First-principles data

molybdenum (Mo) in No. 227; HSE06; computed band gap 0.00 eV [experiment: Mo (phase not stated): band gap = 0 eV (a metal, no gap)]
YVSe₄ in No. 88; PBEsol (remark: doubtful: the gap is so narrow that the bands may be crossed or inverted); computed band gap 0.12 eV
NiZnGaAl in No. 216; HSE06; computed band gap 0.00 eV
Hf2SiN4 in P-3m1, on the lattice of Hf2CN4; r2SCAN; computed band gap 0.00 eV